Computed values

Task: estimate the DFT-PBEsol result for Cu<sub>3</sub>AgO<sub>4</sub> (space group Pmmm).
Answer: energy relative to the ordered Fmmm structure 23.79 meV/atom